Computed values

[DFT (r2SCAN)] YScTeO₆ (P3̄1c): optical dielectric constant = 3.76, ε0 − ε∞ = 9.92, real part of the refractive index = 1.94, birefringence Δn = 0.132, sub-bandgap reflectance = 0.102, electronic polarizability volume = 13.3 Å³ per formula unit
[DFT (r2SCAN)] YBO₃ (yttrium borate) (Cmcm): optical dielectric constant = 3.34, ε0 − ε∞ = 8.12, real part of the refractive index = 1.83, birefringence Δn = 0.017, sub-bandgap reflectance = 0.086, electronic polarizability volume = 5.71 Å³ per formula unit
[hybrid DFT (HSE06)] BiSc(BO₃)₂ (R3̄): optical dielectric constant = 3.91, real part of the refractive index = 1.98, birefringence Δn = 0.104, sub-bandgap reflectance = 0.108, electronic polarizability volume = 13.4 Å³ per formula unit
[r2SCAN+U and HSE06] AgNi₂GaF₈ (Cmmm): optical dielectric constant = 2.43, ε0 − ε∞ = 5.07, real part of the refractive index = 1.56, birefringence Δn = 0.043, sub-bandgap reflectance = 0.048, electronic polarizability volume = 11.3 Å³ per formula unit
[r2SCAN and r2SCAN+rVV10] HgZnTe2 (P-4m2): optical dielectric constant = 10.4, ε0 − ε∞ = 5.77, real part of the refractive index = 3.23, birefringence Δn = 0.033, sub-bandgap reflectance = 0.278, electronic polarizability volume = 22.6 Å³ per formula unit
[r2SCAN and r2SCAN+rVV10] DySI (Pmmn): optical dielectric constant = 4.60, ε0 − ε∞ = 4.56, real part of the refractive index = 2.14, birefringence Δn = 0.223, sub-bandgap reflectance = 0.132, electronic polarizability volume = 13.2 Å³ per formula unit
[r2SCAN+U and HSE06] FeF₂ (iron(II) fluoride) (Pbcn) (remark: has imaginary modes): optical dielectric constant = 2.41, real part of the refractive index = 1.55, birefringence Δn = 0.015, sub-bandgap reflectance = 0.047, electronic polarizability volume = 2.80 Å³ per formula unit, highest longitudinal-optic (LO) polar mode frequency = 525 1/cm; vs observed: FeF2 (P42/mnm): refractive index 1.514 (at 589 nm, middle principal value)
[DFT (r2SCAN)] ZnSnP₂O₇ (P1̄): optical dielectric constant = 3.04, ε0 − ε∞ = 4.90, real part of the refractive index = 1.74, birefringence Δn = 0.060, sub-bandgap reflectance = 0.073, electronic polarizability volume = 14.8 Å³ per formula unit